First-principles data

According to GAM, the (10-10) hexagonal Y₃PtPd₂In₃ surface (space group P-62m, #189) (slab thickness = 6.6 Å) (remark: doubtful) has a D(E) averaged from about 0.2 eV below to about 0.2 eV above E_F of 0.857 states/eV per atom.
At the DFT-r2SCAN level, the (010) orthorhombic Mg₂Y₃Au₃In surface (space group Amm2, #38) (slab thickness = 6.5 Å) shows a D(E) averaged from about 0.2 eV below to about 0.2 eV above E_F of 0.959 states/eV per atom.